Computed values

crystal, symmetry, case, method, result
CsCdAs, P63/mmc, -, r²SCAN+rVV10, computed Kane energy at the minimum direct band gap 8.81 eV
Ir2HfGa, I4/mmm, gap: HSE06, "Meep, on PBEsol", two-pitch best-focus delta of the mask 7.0 nm; dense L/S contrast of the mask 92.7 %
Hf3Co2CuSn2Sb, Imm2, temperature: 300, "Boltzmann equation in PET-MAD, on a structure that the potential relaxed and DFT didn't", "ratio of coherences' conductivity κ_C to total lattice thermal conductivity at 300 K (Boltzmann equation, machine-learned force field) 1.75 %; τ_4ph⁻¹/τ_tot⁻¹ for heat-carrying phonons at T = 300 K (machine-learned potential, Boltzmann equation) 3.4 %; cutoff MFP giving half of the total lattice thermal conductivity at 300 K by the BTE with a machine-learned force field 68.7 nm; lattice thermal conductivity κ_a at 300 K (Boltzmann transport, ML potential) 10.24 W/m·K; bb component of the lattice thermal conductivity tensor at 300 K (BTE with MLIP force constants) 8.80 W/m·K; lattice contribution to the c-axis thermal conductivity at 300 K from Boltzmann transport theory with a machine learning potential (MLP) 10.56 W/m·K"
BeIrSbS2, Pca21, -, r²SCAN+rVV10, computed energy gap 1.76 eV
CsNb3O8, Cmcm, (010) surface, r2SCAN, γ_surf 0.29 J/m2
Cs2ZrBi2, Ibam, temperature: 300, Boltzmann equation in the hybrid HSE06, HSE06-BTE ⟨κ_l⟩ at 300 K 0.53 W/m·K; HSE06 Boltzmann-transport lattice thermal conductivity κ_l along the poorest-conducting direction at 300 K 0.22 W/m·K; max/min LTC anisotropy at 300 K (DFT-HSE06 + BTE) 4.98; average phonon linewidth-to-frequency ratio at 300 K from the Boltzmann transport equation with HSE06 4.18 %; relative weight of the Wigner coherence term in κ_lat at 300 K (BTE with the HSE06 hybrid functional) 10.28 %
Sb(BO3)(TeO3), P-1, -, r2SCAN, r2SCAN-calculated ε_inf 3.73
SbTe5, P2/m, (10-2) surface, r²SCAN+rVV10, γ_surf 0.32 J/m2
Zr4BeB7, P-6m2, -, r2SCAN, E_f -0.97 eV per atom
Na2BaMo2O8, C2/c, (211)-oriented surface, r2SCAN, γ_surf 0.30 J/m2
Ca2PtInGaAs3, P-3m1, (01-13)-oriented surface, r²SCAN+rVV10, γ_surf 0.95 J/m2
LiMg7HgAu3Al4O16, P2/m, no spin, r²SCAN+rVV10, theoretical density 6.80 g/cm³; cohesive energy (E_coh) 5.24 eV per atom
Y3Ta3OsIr4PtSb6, Pmm2, (100)-oriented surface, r2SCAN, work function Φ 3.99 eV
Ba4LaO4, I4/m, -, r2SCAN, rigidity modulus 29 GPa; Young modulus 72 GPa
MgAs2I2, R-3m, (01-15)-oriented surface, r²SCAN+rVV10, γ_surf 0.30 J/m2
Zn2Sn3O8, C2/m, (100) surface, r2SCAN, γ_surf 0.37 J/m2